DFT results

## PaS4Sb (C2/m)
HSE06 hybrid DFT results
calculated minimum direct band gap: 2.13 eV
calculated fundamental gap including spin–orbit effects: 1.78 eV
calculated lowest direct bandgap including spin-orbit interaction: 1.92 eV

## C6H17AsN2O5 (P-1)
HSE06 hybrid DFT results
calculated minimum direct band gap: 5.62 eV
calculated fundamental gap including spin–orbit effects: 5.59 eV